Simulation summary

Formula, Space group, System, Theory, Remark, Result
In3BP3As, "Amm2, orthorhombic", -, DFT-HSE06, -, "calculated direct gap E_g,dir 0.413 eV; hole effective mass m_h* harmonically averaged over directions 0.149 m0"
FeRh2S4, P-1, -1% uniaxial strain along [001], DFT-PBEsol, -, net magnetic moment μ 0.00 μB/atom
VTe2, "Pnnm, orthorhombic", on the lattice of MnTe2, DFT-HSE06, -, maximum spin magnetic moment on a single atom 1.779 μ_B
Y5S6, "C2/m, monoclinic", -, DFT-r2SCAN, -, formation enthalpy -2.39 eV/atom
Ti6MoCu, Pmmm, -, r²SCAN+SOC, -, calculated electronic band gap 0.00 eV
FeCo3, P63/mmc, -, DFT-PBEsol, -, calculated electronic band gap 0.00 eV
FeMn5Pt6, "C2/m, monoclinic", -, MACE-MPA-0 (machine-learned potential), -, bulk elastic modulus 160 GPa
AlCu5Ru, "R3m, rhombohedral", -, PET-OMAD-S (machine-learned potential), -, min. optical phonon freq. at Γ (imag. as negative) 51.77 cm⁻¹
C4H6Cl10Ge4, "P-1, triclinic", -, r²SCAN+D3(BJ), doubtful, electron band mass 1.81 m0
Mo2VCr2N5, R3m, -, DFT-PBEsol, doubtful, formation enthalpy -0.60 eV/atom
CuZrMg2, "I4/mmm, tetragonal", -, HSE12s, -, calculated electronic band gap 0.00 eV
Cu5Au, "Pmmn, orthorhombic", +1.5% uniaxial strain along [001], PET-OMat-S (machine-learned potential), -, strain-induced change in total energy 0.786 meV atom⁻¹; uniaxial normal stress (compression negative) 1.259 GPa